- Ga3Mg2SiY6 in I4mm, no. 107, -2.4% (001) biaxial strain: v2-sregTM electronic DOS in a window of about ±0.4 eV centered on the Fermi energy 0.644 states/eV per atom
- Be4Se5Zn in R3m, no. 160: DFT-PBEsol stiffness matrix element C13 37.16 GPa, stiffness matrix element C33 161.0 GPa, stiffness matrix element C44 40.29 GPa, Poisson's ratio (Voigt–Reuss–Hill average) 0.249, vL (polycrystal) 5.457 km/s, shear sound speed (polycrystalline) 3.157 km/s